Relaxed structures from a DFT study of interstitial Si in MgZnSe2 (P-4m2)

They can include metastable forms and reference structures, such as a clean host or a free molecule. Learned potentials proposed many of the starting structures, and made any amorphous part.

A periodic cell (Mg12Se24SiZn12, charge +2), relaxed in r2SCAN+rVV10 with forces of up to 0.16 eV/Å left:
49
Lattice="-4.0806 -8.1612 -5.8158 4.0806 -8.1612 5.8158 -8.1612 4.0806 5.8158" pbc="T T T"
Zn -6.194 -6.142 -2.848
Se -2.05 -8.138 -1.574
Se -6.155 -8.153 -1.492
Se -6.117 -4.077 -1.546
Se -2.054 -12.437 -1.417
Se -2.05 -3.875 -1.408
Mg -8.166 -4.1 -0.07
Mg -4.144 -8.172 0.024
Mg -4.141 -4.068 0.051
Se -4.09 -10.209 1.515
Se -0.054 -10.226 1.47
Se -4.087 -6.131 1.508
Se -0.058 -6.089 1.473
Se -4.088 -2.016 1.536
Se 0.057 -14.366 1.619
Se -8.152 -6.141 1.566
Se -8.135 -2.048 1.556
Se 0.033 -1.916 1.623
Si -10.396 -4.06 1.751
Zn -6.141 -10.199 2.864
Zn -2.063 -10.192 2.893
Zn -6.067 -6.147 2.946
Zn -2.065 -6.131 2.902
Zn -10.081 -6.453 3.047
Zn -6.069 -2.036 2.966
Zn -2.128 -2.022 2.985
Zn -10.052 -1.694 3.059
Se -6.166 -12.254 4.241
Se 1.873 -8.165 4.212
Se -6.132 -8.198 4.277
Se -2.084 -8.169 4.262
Se -6.093 -4.096 4.276
Se -2.03 -4.089 4.263
Se -6.135 0.017 4.297
Mg 3.915 -8.148 5.582
Mg -8.108 -8.212 5.828
Mg -4.099 -8.16 5.789
Mg -0.096 -8.152 5.823
Mg -8.082 -4.075 5.813
Mg -4.057 -4.098 5.801
Mg -4.117 -0.032 5.826
Mg -0.064 -4.096 5.856
Mg -8.112 0.072 5.852
Se -4.101 -6.139 7.322
Se -4.109 -2.065 7.331
Se -0.006 -6.133 7.355
Zn -6.163 -6.076 8.623
Zn -6.174 -2.091 8.628
Zn -2.066 -6.149 8.691

A periodic cell (Mg12Se24SiZn12, charge +4), relaxed in r2SCAN+rVV10 with forces of up to 0.22 eV/Å left:
49
Lattice="-4.0806 -8.1612 -5.8158 4.0806 -8.1612 5.8158 -8.1612 4.0806 5.8158" pbc="T T T"
Si -4.065 -8.176 -5.578
Zn -6.218 -6.186 -2.779
Se -6.092 -8.195 -1.464
Se -2.074 -4.209 -1.464
Se -6.148 -4.118 -1.51
Se -2.065 -12.133 -1.421
Se -2.033 -8.171 -1.419
Mg -8.151 -8.081 -0.042
Mg -4.131 -4.131 0.045
Mg -0.037 -4.102 0.037
Mg -4.135 -12.188 0.066
Mg -0.019 -12.246 0.069
Mg -4.072 -8.17 0.095
Mg 0.025 -8.173 0.08
Mg -8.044 -4.104 0.159
Se -0.017 -14.448 1.54
Se -4.11 -2.066 1.536
Se -8.164 -2.012 1.541
Se -0.001 -1.906 1.527
Se -4.065 -10.208 1.645
Se -0.004 -10.218 1.617
Se -8.154 -6.167 1.581
Se -4.082 -6.134 1.585
Se 0.026 -6.118 1.597
Zn 1.978 -10.494 2.912
Zn -6.053 -9.836 2.878
Zn -6.1 -6.092 2.929
Zn -2.052 -6.109 2.916
Zn 1.985 -5.82 2.917
Zn -6.135 -2.097 2.908
Zn -2.154 -1.988 2.942
Zn -2.019 -10.199 3.02
Zn -10.098 -6.035 3.003
Zn -10.099 -2.153 2.983
Se -1.958 -4.042 4.229
Se -1.95 -8.126 4.309
Se -6.182 -4.083 4.296
Se -6.136 -8.055 4.415
Se -6.152 -0.116 4.376
Se -6.305 -12.245 4.604
Se 2.243 -8.171 4.588
Mg -4.056 -4.061 5.565
Mg -4.008 -8.238 5.746
Mg -0.083 -8.139 5.983
Se -4.085 -6.11 7.342
Se -0.034 -6.063 7.427
Se -4.073 -2.031 7.357
Zn -2.011 -6.437 8.724
Mg -4.047 -4.072 8.721

A periodic cell (Mg12Se24SiZn12), relaxed in r2SCAN+rVV10:
49
Lattice="-4.0806 -8.1612 -5.8158 4.0806 -8.1612 5.8158 -8.1612 4.0806 5.8158" pbc="T T T"
Se -4.251 -6.314 -4.177
Zn -6.367 -6.191 -2.913
Si -3.036 -6.559 -2.007
Se -6.25 -8.252 -1.562
Se -6.179 -4.138 -1.583
Se -1.888 -3.629 -1.552
Se -2.033 -12.378 -1.432
Se -2.273 -8.728 -1.304
Mg -3.988 -4.457 -0.277
Mg -0.113 -8.197 -0.037
Mg -8.176 -4.076 -0.012
Mg -0.058 -0.114 0.008
Mg -4.312 -8.164 0.105
Mg -0.01 -12.355 0.152
Se -7.756 -1.9 1.247
Se -0.053 -6.121 1.439
Se -3.95 -2.259 1.353
Se -0.061 -10.216 1.518
Se -8.164 -6.109 1.531
Se -4.216 -10.25 1.6
Se -4.154 -6.154 1.65
Se 0.054 -2.108 1.558
Zn -5.858 -2.054 2.818
Zn -2.036 -2.115 2.845
Zn -2.124 -10.229 2.892
Zn -10.164 -6.403 2.866
Zn -2.04 -6.103 2.879
Zn 1.97 -6.11 2.869
Zn -9.361 -1.556 2.887
Zn -6.216 -10.231 2.978
Zn -6.18 -6.123 2.995
Se -2 -8.154 4.195
Se -6.111 -0.027 4.216
Se -6.178 -12.276 4.338
Se 2.002 -8.045 4.306
Se -2.059 -4.092 4.28
Se -6.216 -4.023 4.271
Se -6.199 -8.185 4.361
Mg -4.037 -7.984 5.665
Mg -0.039 -8.275 5.811
Mg -0.052 -4.084 5.833
Mg -4.128 -3.988 5.752
Mg -8.109 0.03 5.786
Mg -4.139 0.013 5.815
Se -0.157 -6.186 7.28
Se -4.126 -6.015 7.264
Se -4.136 -2.008 7.349
Zn -6.162 -5.836 8.61
Zn -2.136 -6.111 8.705

A periodic cell (Mg12Se24SiZn12, charge -2), relaxed in r2SCAN+rVV10:
49
Lattice="-4.0806 -8.1612 -5.8158 4.0806 -8.1612 5.8158 -8.1612 4.0806 5.8158" pbc="T T T"
Zn -6.307 -6.317 -2.994
Zn -2.075 -5.883 -2.494
Se -6.211 -4.231 -1.737
Se -2.029 -12.197 -1.57
Se -6.197 -8.205 -1.41
Se -2.111 -8.072 -1.257
Se -2.265 -3.883 -1.2
Mg -8.268 -4.258 -0.222
Mg -0.044 -12.38 -0.052
Mg -4.184 -8.151 0.124
Mg -0.007 -8.178 0.091
Mg -0.085 -4.001 0.143
Mg -4.521 -3.927 0.18
Si -9.516 -2.398 1.224
Se -7.003 -2.397 1.173
Se -0.209 -14.351 1.535
Se -4.159 -10.293 1.485
Se -0.024 -10.298 1.491
Se -8.12 -6.179 1.471
Se -4.112 -6.055 1.557
Se -0.003 -6.111 1.574
Se 0.225 -1.946 1.613
Se -3.762 -2.006 1.706
Zn -9.948 -4.615 2.17
Zn -2.093 -10.279 2.819
Zn -6.201 -10.304 2.864
Zn 1.962 -10.268 2.93
Zn -6.154 -6.152 2.889
Zn -2.051 -6.143 2.918
Zn 2.012 -6.087 3.04
Zn -1.737 -2.045 3.033
Zn -5.759 -2.129 3.176
Se -6.266 -12.455 4.062
Se -6.183 -8.221 4.162
Se -2.117 -8.235 4.21
Se 1.986 -8.214 4.274
Se -6.101 -4.2 4.413
Se -2.014 -4.144 4.355
Se -6.239 -0.068 4.367
Mg -4.212 -8.592 5.769
Mg -0.079 -8.324 5.783
Mg 0.103 -4.199 5.783
Mg -4.047 -4.304 5.899
Mg -4.194 -0.098 5.893
Se -4.239 -6.461 7.265
Se -0.162 -6.271 7.263
Se -4.175 -2.194 7.324
Zn -2.212 -6.34 8.591
Mg -4.09 -4.093 11.602

A periodic cell (Mg12Se24SiZn12, charge -1, atomic moments summing to 0.5 μB), relaxed in r2SCAN+rVV10:
49
Lattice="-4.0806 -8.1612 -5.8158 4.0806 -8.1612 5.8158 -8.1612 4.0806 5.8158" pbc="T T T"
Zn -6.347 -6.301 -2.991
Zn -2.314 -5.759 -2.576
Se -6.15 -4.229 -1.717
Se -2.047 -12.14 -1.599
Se -6.196 -8.214 -1.45
Se -2.115 -7.976 -1.356
Se -2.225 -3.823 -1.245
Mg -8.173 -4.396 -0.205
Mg -0.111 -12.332 -0.039
Mg -0.03 -8.157 0.045
Mg -4.167 -8.179 0.073
Mg -4.396 -4.018 0.144
Mg -0.059 -4.036 0.108
Se -7.133 -2.371 1.128
Si -9.48 -2.595 1.392
Se -0.25 -14.322 1.54
Se -4.138 -10.285 1.488
Se -0.048 -10.253 1.485
Se -8.062 -6.266 1.525
Se -4.098 -6.12 1.57
Se 0.006 -6.117 1.553
Se 0.146 -1.962 1.57
Se -3.853 -2.03 1.662
Zn -9.99 -4.886 2.206
Zn -6.168 -10.314 2.86
Zn -2.094 -10.262 2.85
Zn 1.933 -10.172 2.916
Zn -2.024 -6.144 2.909
Zn -6.088 -6.231 2.972
Zn 2.012 -6.04 3.023
Zn -1.821 -2.066 3.007
Zn -5.804 -2.127 3.151
Se -6.2 -12.418 4.137
Se -2.084 -8.218 4.226
Se -6.157 -8.308 4.292
Se 2.003 -8.149 4.28
Se -2.029 -4.141 4.334
Se -6.212 -0.066 4.349
Se -6.108 -4.201 4.387
Mg -4.119 -8.465 5.818
Mg -0.05 -8.285 5.783
Mg 0.088 -4.174 5.761
Mg -4.053 -4.277 5.885
Mg -4.165 -0.147 5.877
Se -4.23 -6.39 7.317
Se -0.177 -6.234 7.26
Se -4.151 -2.2 7.349
Zn -2.188 -6.286 8.628
Mg -4.086 -4.072 11.606

A periodic cell (Mg12Se24SiZn12, charge +1, atomic moments summing to 0.5 μB), relaxed in r2SCAN+rVV10:
49
Lattice="-4.0806 -8.1612 -5.8158 4.0806 -8.1612 5.8158 -8.1612 4.0806 5.8158" pbc="T T T"
Zn -6.228 -6.013 -2.894
Zn -2.083 -5.848 -2.858
Se -6.158 -8.13 -1.619
Se -1.992 -12.425 -1.469
Se -2.216 -7.927 -1.457
Se -6.261 -4.024 -1.474
Se -2.11 -3.903 -1.458
Mg -0.065 -16.188 -0.078
Mg -4.117 -12.168 -0.023
Mg -0.038 -8.136 -0.028
Mg -4.196 -4.033 0.005
Mg -0.027 -4 -0.003
Mg -4.279 -8.102 0.068
Mg -8.34 -4.12 0.101
Se -7.654 -6.306 1.335
Se -4.084 -10.161 1.511
Se -0.057 -10.161 1.501
Se -3.948 -6.061 1.523
Se 0.026 -6.071 1.468
Se -4.209 -1.999 1.528
Se -0.223 -1.921 1.534
Se -0.061 -14.223 1.595
Se -8.22 -2.044 1.597
Si -10.512 -4.715 2.135
Zn -9.434 -6.742 2.835
Zn -6.11 -10.21 2.883
Zn -2.065 -10.183 2.929
Zn 1.999 -10.136 2.861
Zn -1.946 -6.111 2.909
Zn -2.245 -2.034 2.943
Zn -5.851 -6.15 3.008
Zn -6.187 -2.014 2.954
Se -6.181 -12.247 4.237
Se -6.093 -8.199 4.312
Se -2.046 -8.136 4.277
Se 1.972 -8.149 4.268
Se -6.154 -4.088 4.29
Se -2.058 -4.065 4.274
Se -6.172 0.053 4.294
Mg -4.079 -0.149 5.684
Mg -4.053 -8.208 5.829
Mg -0.04 -8.124 5.822
Mg -4.097 -4.128 5.802
Mg -8.1 -8.152 5.868
Se -4.129 -6.152 7.318
Se -0.047 -6.06 7.3
Se -4.066 -2.083 7.311
Zn -6.11 -2.141 8.636
Zn -2.084 -6.106 8.666

A periodic cell (Mg12Se24SiZn12, charge +3, atomic moments summing to 0.7 μB), relaxed in r2SCAN+rVV10 with forces of up to 0.14 eV/Å left:
49
Lattice="-4.0806 -8.1612 -5.8158 4.0806 -8.1612 5.8158 -8.1612 4.0806 5.8158" pbc="T T T"
Si -4.08 -8.154 -5.572
Zn -6.172 -6.16 -2.78
Se -2.053 -12.205 -1.464
Se -6.113 -4.094 -1.497
Se -2.056 -4.128 -1.47
Se -6.11 -8.181 -1.449
Se -2.034 -8.166 -1.431
Mg -0.02 -12.287 0.047
Mg -4.099 -12.215 0.05
Mg -8.158 -8.12 0.008
Mg -0.018 -4.04 0.028
Mg -4.074 -8.159 0.083
Mg 0.015 -8.169 0.065
Mg -4.098 -4.112 0.054
Mg -8.018 -4.088 0.158
Se -0.03 -6.087 1.534
Se 0.018 -14.386 1.613
Se -4.056 -10.209 1.594
Se -0.039 -10.24 1.552
Se -8.164 -6.156 1.581
Se -4.092 -6.127 1.582
Se -4.091 -2.062 1.563
Se -8.158 -2.006 1.567
Se 0.021 -1.931 1.587
Zn 1.916 -10.372 2.922
Zn -6.113 -6.116 2.932
Zn -2.059 -6.115 2.92
Zn 1.908 -5.964 2.928
Zn -6.12 -2.066 2.936
Zn -2.034 -10.205 2.982
Zn -5.998 -10.034 2.973
Zn -10.112 -6.07 3.021
Zn -10.104 -2.099 3.019
Zn -2.12 -1.999 2.972
Se 1.966 -8.172 4.341
Se -2.02 -8.143 4.306
Se -6.168 -4.088 4.3
Se -1.975 -4.062 4.262
Se -6.095 -12.246 4.436
Se -6.137 -8.109 4.381
Se -6.129 -0.054 4.361
Mg -4.063 -4.073 5.633
Mg -4.051 -8.206 5.79
Mg -0.117 -8.169 5.947
Se -4.065 -6.1 7.378
Se 0.029 -6.099 7.389
Se -4.068 -2.063 7.395
Zn -1.921 -6.281 8.781
Mg -4.081 -4.085 8.823

A periodic cell (Mg12Se24SiZn12, charge +4), relaxed in r2SCAN+rVV10:
49
Lattice="-4.0806 -8.1612 -5.8158 4.0806 -8.1612 5.8158 -8.1612 4.0806 5.8158" pbc="T T T"
Zn -2.057 -10.223 -2.879
Zn -6.553 -6.165 -2.623
Zn -2.021 -6.141 -2.632
Se -2.101 -12.263 -1.554
Se -6.098 -8.227 -1.575
Se -6.037 -4.107 -1.562
Se -2.032 -8.22 -1.5
Se -2.006 -4.071 -1.484
Mg -0.217 -12.087 0.029
Mg -8.077 -8.195 0.02
Mg -4.091 -8.181 -0.012
Mg -7.97 -4.222 0.023
Mg -4.029 -4.183 0.024
Mg -0.162 -0.191 0.004
Mg -0.054 -8.155 0.082
Mg -0.001 -4.142 0.058
Se 0.209 -14.303 1.389
Se -8.351 -2.004 1.369
Se -4.039 -10.22 1.506
Se -4.059 -2.083 1.467
Se 0.032 -2.105 1.548
Se -0.014 -10.183 1.59
Se -8.153 -6.182 1.575
Se -4.036 -6.197 1.566
Se 0.002 -6.14 1.561
Zn -6.121 -10.231 2.623
Zn -6.076 -5.746 2.646
Zn -2.024 -2.115 2.844
Zn -2.057 -10.181 2.922
Zn 2.014 -6.135 2.921
Zn 1.981 -10.226 2.968
Zn -1.982 -6.113 2.951
Zn -5.603 -2.099 3.245
Se -2.017 -8.167 4.285
Se 2.013 -8.17 4.264
Se -2.088 -4.081 4.276
Se -6.096 -0.043 4.347
Se -6.172 -8.374 4.435
Se -6.15 -4.117 4.373
Se -6.098 -12.04 4.454
Si -6.124 -10.202 5.823
Mg 0.013 -8.188 5.786
Mg -3.974 -7.935 5.771
Mg -4.045 -4.09 5.845
Mg -0.057 -4.045 5.752
Se -0.025 -6.107 7.287
Se -4.135 -2.054 7.339
Se -4.117 -6.072 7.431
Zn -2.042 -6.605 8.422

A periodic cell (Mg12Se24SiZn12, charge +3, atomic moments summing to 0.6 μB), relaxed in r2SCAN+rVV10:
49
Lattice="-4.0806 -8.1612 -5.8158 4.0806 -8.1612 5.8158 -8.1612 4.0806 5.8158" pbc="T T T"
Zn -6.112 -6.076 -2.865
Zn -2.074 -6.099 -2.864
Zn -2.077 -10.185 -2.652
Se -2.034 -12.255 -1.479
Se -6.021 -8.145 -1.525
Se -2.008 -8.115 -1.48
Se -6.083 -4.053 -1.506
Se -2.061 -4.06 -1.518
Mg -4.083 -12.24 0.032
Mg -7.963 -8.289 0.036
Si -10.197 -6.103 0.036
Mg -0.123 -4.225 0.022
Mg -4.068 -4.051 0.022
Mg -8.049 -3.842 -0.014
Mg -0.174 -16.18 0.052
Mg -0.029 -12.203 0.077
Mg -4.025 -8.197 0.057
Mg 0.012 -8.183 0.06
Se -8.294 -6.083 1.44
Se -4.034 -6.111 1.508
Se -4.062 -1.995 1.527
Se 0.06 -2.044 1.506
Se -0.003 -14.237 1.585
Se -4.032 -10.228 1.577
Se 0.02 -10.186 1.574
Se 0.023 -6.154 1.575
Se -8.168 -1.953 1.615
Zn -6.072 -9.965 2.785
Zn -6.086 -2.201 2.804
Zn -2.014 -6.147 2.921
Zn -1.984 -10.169 2.953
Zn 2.031 -10.18 2.952
Zn 2.028 -6.109 2.956
Zn -2.218 -2.049 3.078
Zn -5.716 -6.111 3.174
Se -2.074 -8.145 4.316
Se 1.99 -8.144 4.299
Se -6.105 -4.061 4.338
Se -2.015 -4.1 4.298
Se -6.151 -12.304 4.394
Se -6.143 -8.143 4.357
Se -6.072 0.054 4.402
Mg -0.041 -8.114 5.81
Mg -4.028 -4.068 5.848
Mg -4.065 -8.111 5.864
Se -4.101 -6.085 7.383
Se 0.043 -6.112 7.372
Se -4.071 -2.066 7.42
Zn -2.023 -6.131 8.559

A periodic cell (Mg12Se24SiZn12, charge +2), relaxed in r2SCAN+rVV10 with forces of up to 0.11 eV/Å left:
49
Lattice="-4.0806 -8.1612 -5.8158 4.0806 -8.1612 5.8158 -8.1612 4.0806 5.8158" pbc="T T T"
Zn -6.159 -6.14 -2.887
Zn -2 -10.546 -2.797
Zn -1.962 -5.741 -2.794
Se -2.018 -8.132 -1.589
Se -6.054 -4.073 -1.585
Se -6.15 -8.15 -1.516
Se -2.039 -12.431 -1.423
Se -2.025 -3.866 -1.416
Mg -8.105 -4.107 -0.158
Mg -4.137 -8.175 -0.008
Mg -4.109 -4.065 0.045
Se -4.067 -10.205 1.493
Se -0.017 -10.203 1.471
Se -4.077 -6.139 1.489
Se -0.038 -6.103 1.492
Se -4.086 -2.016 1.528
Se 0.07 -14.323 1.593
Se -8.177 -6.111 1.557
Se -8.152 -2.088 1.551
Se 0.028 -1.948 1.61
Si -10.221 -4.059 1.759
Zn -6.123 -10.205 2.839
Zn -2.038 -10.176 2.87
Zn -6.06 -6.147 2.923
Zn -2.062 -6.136 2.901
Zn -6.058 -2.046 2.962
Zn -2.113 -2.035 2.967
Se -6.136 -12.257 4.217
Se 1.954 -8.159 4.243
Se -6.127 -8.198 4.251
Se -2.065 -8.173 4.265
Se -6.078 -4.106 4.265
Se -2.025 -4.094 4.26
Se -6.139 0.006 4.287
Mg -8.097 -8.181 5.819
Mg -4.098 -8.176 5.77
Mg -0.055 -8.156 5.803
Mg -8.064 -4.065 5.806
Mg -4.046 -4.104 5.8
Mg -0.052 -4.103 5.846
Mg -4.113 -0.024 5.804
Mg -8.107 0.051 5.861
Se -4.081 -6.156 7.309
Se 0.01 -6.14 7.341
Se -4.095 -2.055 7.314
Zn -6.128 -6.049 8.63
Zn -6.146 -2.099 8.641
Zn -2.046 -6.159 8.679
Mg -4.163 -4.066 11.464

A periodic cell (Mg12Se24SiZn12, charge +2), relaxed in r2SCAN+rVV10 with forces of up to 0.14 eV/Å left:
49
Lattice="-4.0806 -8.1612 -5.8158 4.0806 -8.1612 5.8158 -8.1612 4.0806 5.8158" pbc="T T T"
Mg -4.042 -8.177 -5.76
Zn -6.106 -6.214 -2.908
Se -2.018 -8.173 -1.608
Se -2.076 -12.224 -1.481
Se -6.073 -8.163 -1.456
Se -2.046 -4.107 -1.529
Se -6.126 -4.268 -1.385
Mg -0.048 -12.228 0.022
Mg -8.147 -8.163 0.017
Mg -3.994 -8.174 0.001
Mg -0.016 -4.107 -0.016
Mg -4.036 -4.047 0.03
Mg -4.038 -12.256 0.109
Mg -8.211 -4.101 0.076
Se -0.002 -14.26 1.536
Se -0.012 -2.095 1.531
Se -8.117 -2.024 1.522
Se -4.048 -2.021 1.538
Se -4.112 -10.194 1.638
Se -0.034 -10.11 1.635
Se -0.026 -6.217 1.619
Se -8.167 -6.147 1.556
Se -4.089 -6.097 1.572
Si -1.763 -8.172 1.855
Zn -10.216 -6.165 2.88
Zn -6.169 -6.128 2.938
Zn -2.163 -5.645 2.939
Zn -10.181 -2.028 2.857
Zn -6.084 -1.994 2.894
Zn -2.019 -1.951 2.917
Zn -6.201 -10.212 3.009
Zn 2.099 -6.118 3.028
Zn -2.161 -10.543 3.078
Se -5.984 -4.065 4.242
Se -6.117 -12.264 4.321
Se -1.975 -8.163 4.265
Se 2.09 -8.169 4.331
Se -6.161 -8.134 4.334
Se -6.117 -0.025 4.334
Se -2.015 -3.892 4.449
Mg -8.053 -4.083 5.576
Mg -4.13 -8.165 5.82
Mg 0.096 -8.147 5.862
Mg -4.085 -4.06 5.926
Se -4.062 -6.146 7.354
Se -0.007 -6.142 7.397
Se -4.108 -2.01 7.399
Zn -6.025 -6.12 8.81
Zn -2.045 -6.149 8.78

A periodic cell (Mg12Se24SiZn12, charge +1, atomic moments summing to 0.5 μB), relaxed in r2SCAN+rVV10:
49
Lattice="-4.0806 -8.1612 -5.8158 4.0806 -8.1612 5.8158 -8.1612 4.0806 5.8158" pbc="T T T"
Zn -2.831 -5.428 -2.981
Zn -6.385 -6.122 -2.874
Se -2.054 -12.301 -1.601
Se -6.044 -8.162 -1.567
Se -6.093 -4.093 -1.551
Se -1.814 -8.358 -1.526
Se -2.084 -3.912 -1.401
Mg -3.995 -8.172 -0.074
Mg -8.137 -4.215 -0.079
Mg -4.154 -4.063 0.101
Mg -12.053 -4.012 0.066
Se -0.485 -14.083 1.309
Se -4.02 -10.205 1.456
Se 0.032 -10.193 1.544
Se -8.032 -6.22 1.51
Se -3.983 -6.173 1.49
Se 0.054 -6.148 1.54
Se -7.832 -2.176 1.547
Se 0.039 -2.036 1.496
Se -3.983 -2.02 1.562
Si -9.84 -3.329 2.103
Zn -6.066 -10.256 2.829
Zn -10.138 -6.31 2.783
Zn -2.037 -10.207 2.887
Zn 2.042 -10.086 2.939
Zn -5.992 -6.225 2.894
Zn -1.979 -6.163 2.922
Zn -1.953 -2.074 2.916
Zn -5.871 -2.096 3.071
Se -6.077 -12.287 4.198
Se -6.062 -8.26 4.282
Se -1.998 -8.205 4.295
Se 2.155 -8.134 4.35
Se -5.977 -4.192 4.297
Se -1.973 -4.116 4.269
Se -6.079 -0.033 4.34
Mg -8.173 -7.988 5.652
Mg -4.035 -8.255 5.81
Mg 0.061 -8.187 5.792
Mg -3.96 -4.192 5.839
Mg 0.042 -4.12 5.807
Mg -3.988 -0.085 5.796
Mg -8.112 -0.043 5.845
Mg -7.951 -4.083 5.862
Se -4.136 -6.236 7.347
Se -0.15 -6.161 7.309
Se -4.031 -2.119 7.305
Zn -2.131 -6.203 8.716
Zn -6.046 -2.107 8.707

A periodic cell (Mg12Se24SiZn12, charge +1, atomic moments summing to 0.6 μB), relaxed in r2SCAN+rVV10 with forces of up to 0.12 eV/Å left:
49
Lattice="-4.0806 -8.1612 -5.8158 4.0806 -8.1612 5.8158 -8.1612 4.0806 5.8158" pbc="T T T"
Zn -6.154 -6.108 -2.918
Zn -2.208 -6.144 -2.923
Se -6.053 -8.166 -1.57
Se -2.008 -8.171 -1.553
Se -2.023 -4.098 -1.581
Se -2.027 -12.239 -1.535
Se -6.111 -4.084 -1.523
Mg -8.179 -4.157 -0.073
Mg -4.052 -4.191 -0.063
Mg -4.04 -12.256 0.013
Mg -4.034 -8.187 -0.004
Mg -0.06 -4.075 0.04
Mg -0.04 -8.187 0.056
Se -8.446 -2.049 1.346
Se -8.087 -6.179 1.439
Se -3.653 -2.087 1.375
Se -0.097 -14.28 1.483
Se -4.057 -10.213 1.517
Se -0.006 -10.23 1.532
Se -4.017 -6.153 1.526
Se 0.047 -6.124 1.516
Se 0.236 -2.011 1.462
Zn -6.089 -6.226 2.814
Zn -6.093 -10.196 2.88
Zn -2.034 -10.218 2.904
Zn -1.973 -6.175 2.901
Zn -10.038 -6.142 2.906
Zn -1.647 -2.066 2.911
Zn -6.813 -2.018 2.974
Si -4.522 -2.064 3.589
Se -6.136 -12.219 4.245
Se -6.13 -8.175 4.258
Se -2.014 -8.194 4.299
Se 2.047 -8.168 4.259
Se -6.197 -4.193 4.253
Se -1.968 -4.119 4.254
Se -6.216 0.133 4.267
Mg -4.088 -8.098 5.745
Mg -4.061 -0.085 5.75
Mg -8.157 -8.157 5.794
Mg 0.031 -8.114 5.787
Mg -4.054 -4.005 5.767
Se -4.122 -6.075 7.262
Se -0.032 -6.132 7.351
Se -4.067 -2.034 7.363
Zn -2.114 -6.015 8.63
Zn -6.122 -6.113 8.693
Zn -6.088 -2.035 8.735
Mg -4.08 -4.059 11.585

A periodic cell (Mg12Se24SiZn12), relaxed in r2SCAN+rVV10:
49
Lattice="-4.0806 -8.1612 -5.8158 4.0806 -8.1612 5.8158 -8.1612 4.0806 5.8158" pbc="T T T"
Se -3.581 -6.405 -4.385
Si -4.883 -6.333 -2.36
Se -6.018 -8.412 -1.682
Se -1.981 -12.322 -1.488
Se -1.878 -8.273 -1.506
Se -1.972 -4.092 -1.487
Mg -4.229 -4.352 -0.288
Mg -8.043 -8.135 -0.094
Mg -4.013 -8.042 -0.126
Mg 0.039 -12.4 0.082
Mg -8.408 -3.985 0.155
Se -4.014 -2.186 1.302
Se -4.115 -10.106 1.423
Se 0.047 -6.198 1.498
Se -8.08 -6.136 1.486
Se -4.074 -6.128 1.54
Se 0.154 -2.179 1.48
Se -0.072 -10.333 1.58
Se -7.983 -1.962 1.6
Zn -2 -2.201 2.631
Zn -2.73 -13.515 2.774
Zn -2.012 -6.066 2.843
Zn -5.893 -2.086 2.846
Zn -6.115 -10.182 2.852
Zn 1.971 -10.246 2.931
Zn -2.155 -9.969 2.857
Zn -10.071 -6.215 2.92
Zn -6.07 -6.141 2.938
Zn -9.874 -2.08 3.064
Se -6.167 -12.259 4.198
Se -2.07 -4.051 4.188
Se -6.004 -0.019 4.213
Se -6.131 -8.196 4.301
Se 2.016 -8.178 4.274
Se -2.049 -8.015 4.273
Se -6.067 -4.091 4.28
Se -2.377 -11.741 4.472
Mg -0.049 -3.941 5.668
Mg -8.167 3.871 5.717
Mg -4.073 -8.172 5.796
Mg -0.017 -8.185 5.797
Mg -4.041 -4.084 5.795
Mg -8.033 -0.115 5.757
Mg -8.049 -4.215 5.868
Se -0.352 -6.013 7.114
Se -4.221 -6.121 7.306
Se -4.062 -2.012 7.275
Zn -2.219 -6.144 8.686
Zn -6.077 -2.065 8.688

A periodic cell (Mg12Se24SiZn12), relaxed in r2SCAN+rVV10:
49
Lattice="-4.0806 -8.1612 -5.8158 4.0806 -8.1612 5.8158 -8.1612 4.0806 5.8158" pbc="T T T"
Zn -5.29 -6.716 -2.962
Se -2.067 -12.217 -1.626
Se -6.007 -8.414 -1.488
Se -1.97 -8.183 -1.54
Se -2.119 -4.063 -1.54
Mg -8.129 -8.058 -0.089
Mg -4.215 -4.026 -0.078
Mg -3.993 -12.09 0.036
Mg -3.989 -8.114 0.016
Mg -8.444 -3.925 0.051
Mg -0.249 -12.326 0.18
Se 0.627 -14.525 1.242
Se -8.144 -6.031 1.443
Se 0.039 -2.09 1.438
Se -0.053 -6.145 1.461
Se -4.128 -6.04 1.474
Se -4.001 -1.996 1.459
Se -7.983 -1.925 1.541
Se -0.079 -10.171 1.578
Se -4.175 -10.048 1.579
Si -2.286 -12.986 2.225
Zn -10.165 -6.115 2.828
Zn -1.971 -2.178 2.822
Zn -6.253 -10.056 2.893
Zn 1.945 -10.146 2.926
Zn -2.131 -9.88 2.914
Zn -6.145 -6.097 2.903
Zn -2.072 -6.018 2.856
Zn -5.968 -2.004 2.9
Zn -9.93 -2.03 2.979
Se -6.179 -12.218 4.106
Se -6.305 -8.079 4.338
Se 1.971 -8.081 4.267
Se -2.107 -7.938 4.345
Se -1.988 -4.072 4.3
Se -6.07 -4.043 4.257
Se -6.122 0.034 4.267
Se -2.3 -11.858 4.353
Mg -4.208 -8.097 5.782
Mg -0.032 -8.068 5.82
Mg -8.093 -4.126 5.794
Mg -4.043 -4.032 5.795
Mg -8.19 -0.048 5.755
Se -4.232 -6.069 7.319
Se -0.232 -6.007 7.306
Se -4.143 -1.949 7.251
Zn -6.173 -1.99 8.631
Zn -2.226 -6.134 8.682
Mg -4.079 -4.231 11.444
